DFT results

Within r²SCAN, Mg6S5Se(010) surface (space group #12) (thickness t = 11.1 Å) is found to have a calculated band gap of 2.29 eV.
Within HSE, LaCuAlSi2 (space group #119) is found to have a calculated band gap of 0.00 eV.
The (101) surface of SrNi4In2 (space group I4/mcm) (8.3 Å film) was studied in HSE, where its calculated band gap equals 0.00 eV.
Within HISS, Mn4AlSnC2(11-20) surface (space group #187) (thickness t = 4.4 Å) (remark: not the ground state) is found to have a calculated band gap of 0.00 eV.
Within MS-PBEl, CaYPt2(110) surface (space group #123) (thickness t = 12.2 Å) is found to have a calculated band gap of 0.00 eV.
Within DFT-LDA, Nb2Rh3Zn(110) surface (space group #123) (thickness t = 6.1 Å) is found to have a calculated band gap of 0.00 eV.
GaBiO4(100) surface (space group #65) (thickness t = 9.9 Å) was studied in HSE, where its calculated band gap equals 0.16 eV.
Within HSE, Pt2Ni3Sn4(11-20) surface (space group #156) (thickness t = 6.2 Å) is found to have a calculated band gap of 0.00 eV.